Formula & System & Theory & d(Bi–O) to the closest O atom [Å] & Bond-stretching force constant k between Bi and its nearest O neighbor [eV/Å²] & Bismuth–oxygen separation for the 2nd to 3rd closest neighbouring oxygen atoms [Å] & Bi–O stretching force constant for the 2nd to 3rd nearest O atoms [eV/Å²] & Bi–O distance (4th nearest O atom) [Å] & Bi–O stretching force constant for the 4th nearest O atom [eV/Å²] \\
\hline
beta-gallia & Bi$_\text{Ga}$ center, octahedral Ga site, neutral & DFT (r2SCAN) & 2.23 & 7.1 & 2.25 & 6.7 & 2.32 & 3.8 \\